Calculated properties

| Crystal | System | Functional | Remark | Isotropic ⁹¹Zr hyperfine coupling a [MHz] |
|---|---|---|---|---|
| m-ZrO2 | oxygen divacancy (Va_O–Va_O), charge +1, spin 1/2, on the O site with 4 Zr at a mean 2.21 Å and the O site with 3 Zr at a mean 2.09 Å, about C1 symmetry, nucleus: Zr with 7 O at 2.06 to 2.27 Å, 3.41 Å from the atom with the most spin | HSE06 hybrid DFT | hardly checked against measurements for such a metal; much of the isotropic part may be the PAW potential's error; the isotropic part is numerically unsure by about 3 MHz; the orbital term is left out, and may be large; the isotropic part lacks core polarization | -6.98 |